orthorhombic Ga4SnO7 (space group No. 31), indium replacing tin; r²SCAN with HSE06 band edges; ZPL (h⁺ capture at q = -1): 2.16 eV; relaxation energy E_rel (hole capture, initial charge -1): 1.01 eV; average phonon energy for hole capture in charge state -1: 43 meV; lower limit on the Huang–Rhys factor for hole capture by a center of charge -1: 23.2; classical energy barrier for hole capture by multiphonon emission at charge -1: 0.33 eV; peak photon energy emitted if hole capture by the -1 charge state is radiative: 1.15 eV
monoclinic Li2HfO3 (space group No. 15), magnesium replacing lithium, 4e site at (0, 0.24, 0.25), most favorable growth conditions for the defect; r²SCAN with HSE06 band edges (remark: further charges may be stable); E_form at the VBM (q = +1): -4.52 eV; E_form at the VBM (q = 0): 0.89 eV; E_form at the VBM (q = -1): 7.55 eV
Hg0.891Mg0.109S (space group F-43m), random alloy; r²SCAN+rVV10; volume: 25.2 Å^3/atom
orthorhombic SnB4O7 (space group No. 31), tin self-interstitial, under the most favorable growth conditions for the defect; r²SCAN with HSE06 band edges (remark: further charges may be stable); defect formation energy E^f for a mid-gap Fermi level: 7.09 eV